{"formula": "ThIrPd2", "sg": "P4/mmm", "xc": "PBEsol", "calculated density [g/cm3]": 14.98, "formation energy with respect to competing phases [meV per atom]": 27, "DOS(E_F) [per eV per atom]": 0.56}
{"formula": "Mg2NbB6", "sg": "P6/mmm", "case": "spin-orbit: if heavy", "xc": "linear response in r²SCAN", "electron-phonon coupling constant λ": 0.40}
{"formula": "Ca3Zr4TaN8", "sg": "R-3m", "xc": "r2SCAN", "atomic volume [Å^3/atom]": 12.5}
{"formula": "Ca3(BO3)2", "sg": "R-3c", "xc": "Slack's formula on r²SCAN's elastic constants", "κ_L (Slack, 300 K) [W/m·K]": 2.1}